t-Te, (0001) surface, 9.9 Å thick by PBE+D3(BJ) => E_surf 0.63 J m-2
monoclinic Ag2Au2BiK8Sb3 (space group Cm) by PET-OMat-S+D3(BJ) (machine-learned potential) => cell volume per atom 32.9 Å^3/atom
MoO2, (100) thin film, thickness t ≈ 9 Å by DFT (PBEsol) (remark: doubtful: the run may have ended in a false, metastable or unconverged electronic or spin state) => total magnetic moment per atom 0.27 μB/atom
orthorhombic CdCoF4 (space group Cmmm), (010) surface, 13.9 Å thick by RPBE => CBM depth below vacuum 5.10 eV